Simulation summary

1. an O vacancy with added N near the interface of amorphous HfO2 on monolayer WS2, 1.1 Å into the amorphous HfO2 from interface 1: HSE06+D3(BJ) (remark: one site in one model; not checked against measurements) N binding energy at fixed charge state q = +1 (free-atom reference, positive = bound) 4.97 eV
2. WSi₂ in I4/mmm, No. 139, interstitial vanadium diffusion: r²SCAN magnetic moment of V in the lowest-energy state 0 μB, ΔV_rel (ground state) 22.9 Å3, shortest V-Si distance in the lowest-energy state 2.27 angstrom, shortest V-W distance in the lowest-energy state 2.42 angstrom
3. one adsorbed bismuth atom at a step with a triangular microfacet (B type) on the (0001) surface of ruthenium: RPBE E_step − E_terrace (adatom at the lower step edge) -0.430 eV
4. a-InZnO (In:Zn = 5:1), In atom (bonded to 5 O; 3.71 Å from the defect) at an O vacancy (charge 0; the missing O was bonded to 3 In and 1 Zn; nearest metals In at 2.0 Å, In at 2.2 Å, In at 2.5 Å, Zn at 3.3 Å and In at 3.5 Å): r²SCAN (remark: not checked against measurements; a learned potential made the glass; it may ionize in a larger cell; with the core hole its sign may differ) initial-state ΔBE(In 1s) vs. the In mean in the defect-free film -0.20 eV, change in the atom's initial-state In 1s binding energy on introducing the defect -0.17 eV